{"formula": "oxygen vacancy near the a-Y2O3/a-SiO2 interface", "case": "site in the amorphous Y2O3 film, 2.7 Å off interface 1, CN = 4 (Y)", "xc": "HSE06", "remark": "one site in one model; the glass itself may hold the carrier; this method missed its lab check", "vertical level above valence band of amorphous Y2O3 (charge 0 to -1) [eV]": 5.24, "relaxation energy after the vertical transition (charge 0 to -1) [eV]": 0.84, "vertical level above valence band of amorphous Y2O3 (charge -1 to 0) [eV]": 3.62, "relaxation energy after the vertical transition (charge -1 to 0) [eV]": 0.78, "mass-weighted displacement ΔQ between the charge states (0/-1) [amu^½ Å]": 4.4}